Task: estimate the PBEsol on HSE06 geometries result for a vanadium substitutional on Hf in baddeleyite-type HfO2 (charge -2, spin 3/2, about C1 symmetry, nucleus: Hf with 7 O at 2.01 to 2.27 Å, 3.11 Å from the atom with the most spin) (remark: hardly checked against measurements for such a metal; the isotropic part lacks core polarization).
Answer: isotropic ¹⁷⁷Hf hyperfine coupling a 5.13 MHz and axial ¹⁷⁷Hf hyperfine coupling b (A∥ = a + 2b) 0.15 MHz

Q: What does DD-PBE0 on HSE06 geometries give for the Ti-Al pair (Ti(Hf)–Al(Zr)) in ordered Hf0.5Zr0.5O2 (Pc, monoclinic) (polar orthorhombic phase, Hf and Zr in alternate (001) planes, charge 0, spin 1/2, about C1 symmetry, nucleus: Hf with 7 O at 2.00 to 2.31 Å, 2.31 Å from the atom with the most spin) (remark: a lower, rearranged state exists; the isotropic part lacks core polarization)?
A: The isotropic ¹⁷⁷Hf hyperfine coupling a is -12.1 MHz and the axial ¹⁷⁷Hf hyperfine coupling b (A∥ = a + 2b) is -0.20 MHz.

Q: What does HSE06 give for the Hf-Ca pair (Hf(Al)–Ca(Al)) in sapphire (Al2O3) (charge +2, spin 1, about C1 symmetry, nucleus: Hf with 6 O at 2.00 to 2.08 Å, part of the defect, 5.36 Å from the atom with the most spin) (remark: the isotropic part lacks core polarization)?
A: The isotropic ¹⁷⁷Hf hyperfine coupling a is -0.18 MHz and the axial ¹⁷⁷Hf hyperfine coupling b (A∥ = a + 2b) is 0.02 MHz.

Task: estimate the DD-PBE0 on HSE06 geometries result for the H-Hf pair (H(i)–Hf(Ge)) in hexagonal GeO2 (charge 0, spin 1/2, about C1 symmetry, nucleus: Hf with 4 O at 1.91 to 2.02 Å, part of the defect, 3.07 Å from the atom with the most spin) (remark: this charge is never the stable one; the isotropic part lacks core polarization).
Answer: isotropic ¹⁷⁷Hf hyperfine coupling a 52.6 MHz and axial ¹⁷⁷Hf hyperfine coupling b (A∥ = a + 2b) 5.70 MHz

Q: What does r2SCAN on HSE06 geometries give for the vacancy-Si pair (V(Hf)–Si(Hf)) in zircon-type HfSiO4 (charge -1, spin 1/2, about C1 symmetry, nucleus: Hf with 8 O at 2.08 to 2.30 Å, 4.24 Å from the atom with the most spin) (remark: the isotropic part lacks core polarization)?
A: The isotropic ¹⁷⁷Hf hyperfine coupling a is -1.40 MHz and the axial ¹⁷⁷Hf hyperfine coupling b (A∥ = a + 2b) is 0.15 MHz.

Q: What does r2SCAN on HSE06 geometries give for the N-Hf pair (N(O)–Hf(La)) in hexagonal La2O3 (charge +1, spin 1/2, on the O site with 6 La at a mean 2.73 Å, about C1 symmetry, nucleus: Hf with 5 O at 2.04 to 2.19 Å and 1 N at 2.32 Å, part of the defect, 2.32 Å from the atom with the most spin) (remark: this charge is never the stable one; the isotropic part lacks core polarization)?
A: The isotropic ¹⁷⁷Hf hyperfine coupling a is -19.8 MHz and the axial ¹⁷⁷Hf hyperfine coupling b (A∥ = a + 2b) is 0.32 MHz.